According to DD-PBE0 on HSE06 geometries, the S-B pair (S_{C}–B_{C}) in 4H-silicon carbide (4H polytype, charge 0, spin 1/2, on the hexagonal site of C and the quasi-cubic site of C, about C1 symmetry, nucleus: Si with 4 C at 1.88 to 1.89 Å, 2.72 Å from the atom with the most spin) (remark: probably depends on the cell's size) has a ∫(ρ↑ − ρ↓) dV over the atom's Voronoi cell of 0.055 electrons.
According to r2SCAN on HSE06 geometries, the Y-Ta pair (Y_{Hf}–Ta_{Hf}) in polar orthorhombic hafnium oxide [Pca2₁] (charge +1, spin 1/2, about C1 symmetry, nucleus: Hf with 7 O at 2.03 to 2.28 Å, 4.53 Å from the atom with the most spin) (remark: the electron may be partly the host's own) has a ∫(ρ↑ − ρ↓) dV over the atom's Voronoi cell of 0.000 electrons.
At the PBEsol on HSE06 geometries level, substitutional Ag on the Hf site (Ag_{Hf}) in HfZrO₄ (HZO) [Pc] (polar orthorhombic phase, Hf and Zr in alternate (001) planes, charge -2, spin 1/2, about C1 symmetry, nucleus: Hf with 7 O at 2.05 to 2.26 Å, 3.7 Å from the atom with the most spin) shows a ∫(ρ↑ − ρ↓) dV over the atom's Voronoi cell of 0.003 electrons.
According to DD-PBE0 on HSE06 geometries, the Li-Au pair (Liᵢ–Au_{Si}) in diamond cubic silicon (charge -1, spin 1/2, about C1 symmetry, nucleus: Si with 4 Si at 2.36 to 2.37 Å, 5.85 Å from the atom with the most spin) has a ∫(ρ↑ − ρ↓) dV over the atom's Voronoi cell of 0.036 electrons.
According to HSE06, substitutional Mn on the Hf site (Mn_{Hf}) in hafnon (hafnium silicate) (charge -1, spin 2, about C2v symmetry, nucleus: Mn with 6 O at 1.97 to 2.22 Å, part of the defect and with the most spin) has a ∫(ρ↑ − ρ↓) dV over the atom's Voronoi cell of 3.831 electrons, a l = 0 projected spin population in the atom's PAW sphere of 0.019 electrons, a net p-electron spin within the atom's projector augmented-wave sphere of 0.023 electrons and a d-orbital spin population in the atom's PAW sphere of 3.761 electrons.
According to DD-PBE0 on HSE06 geometries, a Pt interstitial defect (Ptᵢ) in wurtzite gallium nitride (charge +3, spin 1/2, about C1 symmetry, nucleus: Pt with 6 N at 2.05 to 2.40 Å and 4 Ga at 2.40 to 2.71 Å, part of the defect and with the most spin) (remark: this charge is never the stable one) has a ∫(ρ↑ − ρ↓) dV over the atom's Voronoi cell of 0.461 electrons.
At the r2SCAN on HSE06 geometries level, the Zr-S pair (Zr_{Si}–S_{O}) in quartz (silica) [P3₂21] (charge -1, spin 1/2, about C1 symmetry, nucleus: Si with 3 O at 1.63 Å and 1 S at 2.02 Å, 3.37 Å from the atom with the most spin) shows a ∫(ρ↑ − ρ↓) dV over the atom's Voronoi cell of 0.054 electrons.
At the PBEsol on HSE06 geometries level, the F-B pair (F_{O}–B_{Si}) in Si₂N₂O (disilicon dinitride oxide) [Cmc2₁] (charge -1, spin 1/2, about C1 symmetry, nucleus: Si with 1 F at 1.69 Å and 3 N at 1.79 to 1.91 Å, with the most spin) (remark: this charge is never the stable one) shows a ∫(ρ↑ − ρ↓) dV over the atom's Voronoi cell of 0.509 electrons.
At the DD-PBE0 on HSE06 geometries level, C on O's site next to Zn on Al's site in α-Al2O3 [R-3c] (charge 0, spin 1/2, about C1 symmetry, nucleus: Al with 6 O at 1.83 to 1.98 Å, 2.89 Å from the atom with the most spin) (remark: this charge is never the stable one) shows a ∫(ρ↑ − ρ↓) dV over the atom's Voronoi cell of 0.006 electrons.
At the r2SCAN on HSE06 geometries level, a Zn interstitial defect (Znᵢ) in zinc-blende SiGe (an ordered alloy, charge +1, spin 1/2, about Td symmetry, nucleus: Si with 4 Ge at 2.41 to 2.47 Å and 1 Zn at 2.50 Å, 2.5 Å from the atom with the most spin, mean of 4 alike) shows a ∫(ρ↑ − ρ↓) dV over the atom's Voronoi cell of 0.024 electrons.
At the DD-PBE0 on HSE06 geometries level, substitutional vanadium on the Ti site in anatase (titanium dioxide) (charge -1, spin 1, about C2v symmetry, nucleus: V with 6 O at 1.93 to 2.07 Å, part of the defect and with the most spin) shows a ∫(ρ↑ − ρ↓) dV over the atom's Voronoi cell of 1.749 electrons.
According to r2SCAN on HSE06 geometries, the Si-Hf pair (Si_{N}–Hf_{Si}) in β-silicon nitride [P6₃/m] (charge 0, spin 1/2, on the N site with 3 Si at a mean 1.74 Å, about C1 symmetry, nucleus: Si with 3 N at 1.71 to 1.88 Å and 1 Si at 2.34 Å, 2.34 Å from the atom with the most spin) has a ∫(ρ↑ − ρ↓) dV over the atom's Voronoi cell of 0.088 electrons.
According to r2SCAN on HSE06 geometries, B on Al's site next to Y on Al's site in wurtzite AlN [P63mc] (charge +1, spin 1/2, about Cs symmetry, nucleus: Al with 4 N at 1.85 to 1.91 Å, 1.91 Å from the atom with the most spin, mean of 2 alike) has a ∫(ρ↑ − ρ↓) dV over the atom's Voronoi cell of -0.002 electrons.
At the r2SCAN on HSE06 geometries level, substitutional Bi on the Sn site (Bi_{Sn}) in rutile tin dioxide (charge 0, spin 1/2, about D2h symmetry, nucleus: Sn with 6 O at 2.05 to 2.08 Å, 3.25 Å from the atom with the most spin, mean of 2 alike) shows a ∫(ρ↑ − ρ↓) dV over the atom's Voronoi cell of 0.003 electrons.
At the r2SCAN on HSE06 geometries level, the H-Hf pair (Hᵢ–Hf_{Y}) in cubic yttrium oxide [Ia3̄] (charge -1, spin 1/2, on the Y site with 6 O at a mean 2.28 Å, about C1 symmetry, nucleus: Hf with 6 O at 2.06 to 2.14 Å, part of the defect, 3.52 Å from the atom with the most spin) shows a ∫(ρ↑ − ρ↓) dV over the atom's Voronoi cell of 0.004 electrons.
According to r2SCAN on HSE06 geometries, the vacancy-Al pair (V_{O}–Al_{La}) in hexagonal lanthanum oxide (charge +1, spin 1/2, on the O site with 6 La at a mean 2.73 Å, about Cs symmetry, nucleus: La with 7 O at 2.35 to 2.77 Å, 3.82 Å from the atom with the most spin, mean of 2 alike) has a ∫(ρ↑ − ρ↓) dV over the atom's Voronoi cell of 0.001 electrons.